At the ωB97X-D3(BJ) level, gaseous AsH(SiH3)⁻ (singlet, anion of: hydrido(silyl)arsenic) shows a zero-point energy of 0.848 eV, a lowest harmonic wavenumber of 199 cm-1 and a highest harmonic wavenumber of 2144 cm-1. At the r2SCAN+rVV10 level, zincblende GaN with 33.3% La cation substitution (fully relaxed Ga32La16N48 supercell, one special quasi-random structure) shows a mean Bader charge of Ga of 1.58 e, a mean Bader charge of La of 1.81 e and a mean Bader charge of N of -1.66 e. At the HSE06 on r2SCAN geometries level, an O atom (bonded to 2 In and 1 Zn; 3.99 Å from the defect) at an O vacancy (charge +2; the missing O was bonded to 3 In and 1 Zn; nearest metals In at 2.2 Å, In at 2.4 Å, Zn at 2.5 Å, In at 2.5 Å and Zn at 3.1 Å) in InGaZnO4 (amorphous) (remark: such values missed their lab check; a learned potential made the glass) shows a quadrupole coupling C_Q of ¹⁷O of 4.50 MHz. According to rev-vdW-DF2, CH3CCH/Ru(0001) (remark: this method missed its lab check) has an adsorption energy (negative if bound) of -3.10 eV and a formation energy (against CH4(g) and H2(g)) of 1.73 eV.